Ru [P6_3/mmc], substitutional Al-Ti pair (both on Ru sites), 96-site cell, d_pair = 4.23 Å, site-to-site distance 4.27 Å, 3 host neighbors in common by DFT (r2SCAN) -> change in relaxation volume upon pair formation 0.2 Å3, maximum host-atom displacement 0.03 Å, Bader charge on Al 1.99 e, closest Al-Ru contact 2.66 Å, displacement of Al from the ideal lattice site 0.01 Å, Bader charge on Ti 1.42 e